Computed values

r²SCAN+SOC run on CaLaAgSi3 (space group Fmmm, #69), neutral lanthanum-site vacancy, 24-atom cell finished: DOS within ~0.4 eV of E_F = 0.283 states/eV per atom
WC run on Au4Ag5InSn2 (space group P3m1, #156), zinc substitutional on tin (site 1 of 2), 1 in 8 finished: DOS within ~0.4 eV of E_F = 0.289 states/eV per atom
HSE06 run on La2Pt3InGa4 (space group C222, #21), lead substitutional on gallium (site 1 of 3), 1 in 12 finished: DOS within ~0.4 eV of E_F = 0.422 states/eV per atom
HSE12s run on Sr2ZnGa4Al3 (space group P-4m2), neutral Al vacancy (5-fold site), 30-atom cell finished: DOS within ~0.4 eV of E_F = 0.284 states/eV per atom